First-principles data

Crystal	Space group	Case	Functional	Remark	Result
CaCo2S4	Fd-3m	-	PBEsol	doubtful	hole effective mass m_h* harmonically averaged over directions 1.607 m0
β-Y2Si2O7	C2/m	-3% biaxial strain in the (100) plane, other dimensions held	SevenNet-l3i5 (machine-learned potential)	-	strain energy 22.63 meV/atom; direction-averaged in-plane stress σ_ip (positive for tension) -9.339 GPa
B3P2Sb	Imm2	-	HSE06@PBE	-	calculated direct gap E_g,dir 1.455 eV
Fe-Co-Ni compound Fe2CoNi2	I4mm	-	MEAM (force field)	-	lowest q = 0 optical phonon frequency ν_opt (minus sign if imaginary) 115.2 cm^-1
lithium lead magnesium oxide Li2Pb2Mg2O5	P-3m1	-	SCAN	-	calculated direct gap E_g,dir 0.728 eV
lead iron niobium oxide Pb2FeNbO6	P4/mmm	+1.6% (001) biaxial strain	r²SCAN	-	volume 13.1 Å3/atom
Zn4GeSiO8	I-4	-	PW91	-	electron band mass 0.29 m0
Hf2ZrSe3Te3	P3m1	-	r²SCAN+rVV10	-	mean density of states in a window of roughly ±0.2 eV centred on E_F 0.162 states/eV per atom
scandium indium aluminum oxide ScInAl2O6	R3	-4.5% strain along [0001], no Poisson relaxation	PBE	-	electron band mass 0.41 m0
GaS	P63mc	+3.38% shear strain between [1-100] and [11-20]	optB88-vdW	-	electron band mass 0.44 m0
SnGeO4	Cmmm	[010]–[001] shear strain: +2.25%	rigid-ion Morse (force field)	-	lowest q = 0 optical phonon frequency ν_opt (minus sign if imaginary) 163.0 cm^-1
Hf2Sn2S7Se	Cm	ε_[001] = +3%, uniaxial	SevenNet-l3i5 (machine-learned potential)	-	strain energy 3.261 meV/atom; σ (uniaxial, tension positive) 1.375 GPa